First-principles data

r2SCAN predicts that tetragonal Sr2TiSnO6 [P4/mmm] has a density of 5.714 g/cm³, a mean distance to the nearest neighbour of 2.138 Å, a lattice constant a of 5.638 Å, a lattice constant c of 4.002 Å and a mean distance from the Ti site to its 6 nearest neighbours of 1.965 Å.
PBEsol predicts that orthorhombic V2SnSiH2 [Pmm2] has a density of 6.264 g/cm³, a mean distance to the nearest neighbour of 2.066 Å, a lattice constant a of 3.221 Å, a lattice constant b of 3.662 Å, a lattice constant c of 5.634 Å and a mean distance from the Si site to its 12 nearest neighbours of 2.586 Å.
r2SCAN predicts that anatase IrO2 [I41/amd] has a density of 10.30 g/cm³, a mean distance to the nearest neighbour of 1.977 Å, a lattice constant a of 3.886 Å and a shortest distance from Ir to another atom of 1.977 Å. Measurements on IrO2 (P42/mnm) find a density of 11.7 g/cm³.
PBEsol predicts that tetragonal Sc6AlB2Sb [P4/mmm] has a density of 3.781 g/cm³, a mean distance to the nearest neighbour of 2.476 Å, a lattice constant a of 4.589 Å, a lattice constant c of 9.175 Å and a mean distance from the Al site to its 12 nearest neighbours of 3.213 Å.
r2SCAN predicts that orthorhombic SnGe2SiO8 [Pmm2] has a density of 6.019 g/cm³, a mean distance to the nearest neighbour of 1.846 Å, a lattice constant a of 6.236 Å, a lattice constant b of 6.370 Å and a lattice constant c of 5.834 Å.
PBEsol gives Sn3Si3P8 [P-6] a density of 3.318 g/cm³, a mean distance to the nearest neighbour of 2.331 Å, a lattice constant a of 10.15 Å, a lattice constant c of 3.859 Å and a mean distance from the Sn site to its 4 nearest neighbours of 2.521 Å.
PBEsol predicts that Zn2STe [R3m] has a density of 5.136 g/cm³, a mean distance to the nearest neighbour of 2.400 Å, a lattice constant a of 4.047 Å, a lattice constant c of 19.86 Å and a mean distance from the Zn site to its 4 nearest neighbours of 2.485 Å.
rev-vdW-DF2 predicts that hexagonal B2NSb [P-6m2] has a density of 4.247 g/cm³, a mean distance to the nearest neighbour of 1.940 Å, a lattice constant a of 3.361 Å, a lattice constant c of 6.290 Å and a mean distance from the Sb site to its 3 nearest neighbours of 1.940 Å.
PBEsol gives tetragonal BaFe2ZrO6 [P4/mmm] a density of 6.903 g/cm³, a mean distance to the nearest neighbour of 2.009 Å, a lattice constant a of 3.752 Å and a mean distance from the Fe site to its 6 nearest neighbours of 1.888 Å.
PBEsol predicts that monoclinic Sc2AlN3 [C2/m] (C2/m ordering, 39% unlike pairs) has a density of 4.281 g/cm³, a mean distance to the nearest neighbour of 2.116 Å, a lattice constant a of 10.20 Å, a lattice constant b of 3.080 Å, a lattice constant c of 8.680 Å and a β of the conventional cell of 115.3 °.
PBE gives tetragonal Sr2HfNbO6 [P4/mmm] a density of 6.532 g/cm³, a mean distance to the nearest neighbour of 2.213 Å, a lattice constant a of 4.097 Å, a lattice constant c of 8.221 Å and a mean distance from the Sr site to its 12 nearest neighbours of 2.900 Å.
PBE+D3(BJ) gives trigonal ZrSSe [P3m1] a density of 4.880 g/cm³, a mean distance to the nearest neighbour of 2.595 Å, a lattice constant a of 3.680 Å, a lattice constant c of 5.868 Å and a mean distance from the Zr site to its 6 nearest neighbours of 2.618 Å.